Computed values

Q: What does r²SCAN give for B$_\text{i}$ in monoclinic hafnium oxide (P2$_{1}$/c, #14) (total magnetic moment 1 μB for q = +2 and 0 μB for q = +1, metastable configuration at q = +1) (remark: one charge is never the lowest (negative U); the host also self-traps holes; such values missed their lab check)?
A: The emission width at 0 K (hole capture at charge +1) is 0.59 eV.